Task: estimate the HSE06 ΔSCF on r2SCAN+rVV10 geometries result for a C atom (in C5HF6O2; bonded to O and 2 C; one of 2 alike) of reacted hexafluoroacetylacetone (enol) (split into C5HF6O2 (on Ti) and H (on O)) on bare (101) surface of anatase TiO₂ (adsorbed at a surface density of 0.86 × 10¹⁴ per cm²) (remark: not checked against measurements; other products may be lower; less sure, as electrons probably drifted into a level that the hole pulls down).
Answer: C 1s core-electron binding energy (CEBE) shift relative to C attached to O and 2 C in hexafluoroacetylacetone vapor, with heavy neighbors 1.31, 1.36 and 1.52 Å away -1.32 eV

Q: What does r2SCAN ΔSCF on r2SCAN+rVV10 geometries give for a C atom (in C4H8O; bonded to H, O and C, and to N of the surface) of reacted butanal (inserted into a surface Si-N bond) on amorphous Si3N4 with 4.3 NH2 and 4.3 NH per nm² (coverage 0.86 per nm²) (remark: not checked against measurements; one small patch, and a learned potential made the glass; the surface is metastable, as it has a lower form; other products may be lower)?
A: The core-level C 1s binding-energy shift (relative to C bonded to H, O and C in gaseous butanal) is -2.71 eV, the initial-state part of the C 1s shift (relative to C bonded to H, O and C in gaseous butanal) is -0.89 eV and the final-state (screening) part of the C 1s shift (relative to C bonded to H, O and C in gaseous butanal) is -1.82 eV.

Q: What does RPBE ΔSCF on r2SCAN+rVV10 geometries give for a C atom (bonded to 2 H and 2 C; one of 2 alike) of intact adsorbed Ru(EtCp)2 on bare Ir(111) surface (adsorbed at a surface density of 0.98 × 10¹⁴ per cm²) (remark: not checked against measurements; partly dissociated, with a bond stretched by over 18%; at best metastable, as a reacted form is lower; the hole is probably overscreened in this small cell; a charge-transfer final state, so the main line may lie higher)?
A: The core-level C 1s binding-energy shift (relative to C bonded to 2 H and 2 C in gaseous Ru(EtCp)2, after adding the adsorbate-free surface's work function) is 0.80 eV.

Q: What does r2SCAN ΔSCF on r2SCAN+rVV10 geometries give for a C atom (in C3H10NSi; bonded to 3 H and Si, and to Ta of the surface) of reacted SiMe3(NHSiMe3) (split into C3H10NSi (on Ta) and C3H9Si (on Ta)) on bare cubic TaN(100), distorted (coverage 0.65 per nm²) (remark: not checked against measurements; the thin slab distorts; the surface is metastable, as it has a lower form; the slab is probably too thin, so it may be 0.4 eV off; other products may be lower)?
A: The core-level C 1s binding-energy shift (relative to C bonded to 3 H and Si in gaseous SiMe3(NHSiMe3), after adding the adsorbate-free surface's work function) is -1.45 eV, the initial-state part of the C 1s shift (relative to C bonded to 3 H and Si in gaseous SiMe3(NHSiMe3), after adding the adsorbate-free surface's work function) is 0.74 eV and the final-state (screening) part of the C 1s shift (relative to C bonded to 3 H and Si in gaseous SiMe3(NHSiMe3), after adding the adsorbate-free surface's work function) is -2.19 eV.

Q: What does RPBE ΔSCF on r2SCAN+rVV10 geometries give for a C atom (bonded to 3 H and Si; one of 2 alike) of intact adsorbed SiMe2(NMe2)2 on Ru(0001), with a quarter layer of O in hcp hollows (2×2) (coverage 0.99 per nm²) (remark: not checked against measurements; the hole is probably overscreened in this small cell; a charge-transfer final state, so the main line may lie higher)?
A: The C 1s core-electron binding energy shift (ΔCEBE) from C attached to 3 H and one Si in an isolated SiMe2(NMe2)2 molecule after adding the work function of the surface without adsorbate is 0.42 eV.

Task: estimate the PBEsol ΔSCF on r2SCAN+rVV10 geometries result for a C atom (in a molecule with no bond to the surface; bonded to 2 H, O and C; C-O 1.44 Å, C-C 1.51 Å) of intact adsorbed (3-aminopropyl)triethoxysilane on a-SiO₂ functionalized with OH at 4.1 groups/nm² (adsorbed at a surface density of 0.69 × 10¹⁴ per cm²) (remark: not checked against measurements; one small patch, and a learned potential made the glass; the surface is metastable, as it has a lower form).
Answer: core-level C 1s binding-energy shift (relative to C bonded to 2 H, O and C in gaseous APTES) 0.05 eV

Q: What does RPBE ΔSCF on r2SCAN+rVV10 geometries give for a C atom (bonded to H, O and 2 C) of intact adsorbed iPrOH on clean CoSi₂(111) surface with Si–Co–Si trilayer termination (adsorbed at a surface density of 0.91 × 10¹⁴ per cm²) (remark: not checked against measurements)?
A: The core-level C 1s binding-energy shift (relative to C bonded to H, O and 2 C in gaseous iPrOH, after adding the adsorbate-free surface's work function) is -0.32 eV.

Task: estimate the r2SCAN ΔSCF on r2SCAN+rVV10 geometries result for a C atom (bonded to H, 2 C and Co, and to Ti of the surface; C-C 1.45 Å, C-Co 2.00 Å, C-surface Ti 2.45 Å) of intact adsorbed CoCp2 on clean (001)-oriented C54 TiSi₂ surface (adsorbed at a surface density of 0.64 × 10¹⁴ per cm²) (remark: not checked against measurements; the thin slab distorts; the surface is metastable, as it has a lower form; partly dissociated, with a bond stretched by over 18%).
Answer: shift in C 1s core ionisation energy (binding energy plus adsorbate-free surface work function) relative to carbon attached to 4 H in CH₄ gas -2.79 eV, initial-state component of the C 1s XPS chemical shift with respect to C coordinated by 4 H in gaseous CH₄, after addition of the adsorbate-free substrate's work function 0.99 eV and core-hole screening part of ΔE_B(C 1s) relative to C coordinated by 4 H in CH₄(g), with the adsorbate-free work function Φ added -3.78 eV

Task: estimate the PBEsol ΔSCF on r2SCAN+rVV10 geometries result for a C atom (in C4H10Al; bonded to 2 H, C and Al; one of 2 alike) of the adsorbed product of the step O-H* + AlEt3 → O-AlEt2* + C2H6 on hydroxylated α-Al2O3(0001), with 15.3 bridging OH per nm² (coverage 0.73 per nm²) (remark: not checked against measurements; the product may have lower forms).
Answer: ΔE_B(C 1s) with C bonded to 2 H, C and Al in gas-phase AlEt3 as zero -1.74 eV

Task: estimate the HSE06 ΔSCF on r2SCAN geometries result for a defect pair of a substitutional C atom and an interstitial O atom in Ge (at the measured lattice, charge 0, atom: C with 4 Ge at 2.05 to 2.11 Å, part of the defect) (remark: such values missed their lab check; one k-point can split like atoms by about 0.3 eV).
Answer: C 1s binding energy minus that of carbon substituting for germanium in charge state 0 -0.23 eV

Task: estimate the r2SCAN ΔSCF on r2SCAN+rVV10 geometries result for a C atom (in C3H9Si; bonded to 3 H and Si, and to La of the surface) of the adsorbed product of the step SiMe3(NMe2) → SiMe3* + NMe2* on pristine (0001) facet of hexagonal-phase La₂O₃ (adsorbed at a surface density of 0.83 × 10¹⁴ per cm²) (remark: not checked against measurements; the product may have lower forms; a little less sure, as it converged slowly).
Answer: C 1s CLS (reference: C bonded to 3 H and 1 Si in gaseous TMSDMA) -0.83 eV and final-state term of ΔE_B(C 1s) relative to C bonded to 3 H and Si in gaseous (CH3)3SiN(CH3)2 -1.13 eV

Q: What does PBEsol ΔSCF on r2SCAN+rVV10 geometries give for a C atom (in C5H7O; bonded to O and 2 C) of reacted acetylacetone (enol) (split into C5H7O (on Si) and OH (on Si)) on bare Si(100), with buckled dimers (p(2×2)) (coverage 0.85 per nm²) (remark: not checked against measurements; other products may be lower; less sure, as electrons probably drifted into a level that the hole pulls down)?
A: The C 1s CLS (ref. C in gas-phase acacH, bonded to O and 2 C, heavy-neighbour distances 1.25, 1.43 and 1.50 Å) is -1.62 eV.

Task: estimate the RPBE ΔSCF on r2SCAN+rVV10 geometries result for a C atom (bonded to H, 2 C and Mg; C-C 1.39 to 1.44 Å, C-Mg 2.40 Å) of intact adsorbed MgCp2 on Mo(110) slab with a p(2×1) array of O adatoms in threefold-coordinated hollows (½ monolayer) (adsorbed at a surface density of 0.89 × 10¹⁴ per cm²) (remark: not checked against measurements; partly dissociated, with a bond stretched by over 18%).
Answer: core-level C 1s binding-energy shift (relative to C bonded to H, 2 C and Mg in gaseous MgCp2, after adding the adsorbate-free surface's work function) -1.08 eV

Q: What does HSE06 ΔSCF on r2SCAN+rVV10 geometries give for a C atom (bonded to 3 H and Si; one of 3 alike) of intact adsorbed SiMe3Cl on OH-terminated m-ZrO₂(1̄11) (4.5 bridging OH nm⁻²) (adsorbed at a surface density of 0.75 × 10¹⁴ per cm²) (remark: not checked against measurements; at best metastable, as a reacted form is lower)?
A: The core-level shift (CLS) of C 1s relative to the C atom with 3 H and one Si as nearest neighbors in the free Me3SiCl molecule is -0.28 eV.

Task: estimate the PBEsol ΔSCF on r2SCAN+rVV10 geometries result for a C atom (bonded to 4 C) of intact adsorbed tBuCOOH on a-HfO₂ functionalized with OH at 6.7 groups/nm² (adsorbed at a surface density of 0.84 × 10¹⁴ per cm²) (remark: not checked against measurements; one small patch, and a learned potential made the glass; at best metastable, as a reacted form is lower).
Answer: core-level C 1s binding-energy shift (relative to C bonded to 4 C in gaseous tBuCOOH) -0.84 eV

Task: estimate the PBEsol ΔSCF on r2SCAN+rVV10 geometries result for a C atom (in C2H5; bonded to 2 H and C, and to 2 Rh of the surface) of reacted ZnEt2 (split into C2H5Zn (on Rh) and C2H5 (on Rh)) on bare Rh(111) surface (adsorbed at a surface density of 1.01 × 10¹⁴ per cm²) (remark: not checked against measurements; other products may be lower).
Answer: core-level C 1s binding-energy shift (relative to C bonded to 2 H, C and Zn in gaseous ZnEt2, after adding the adsorbate-free surface's work function) -0.32 eV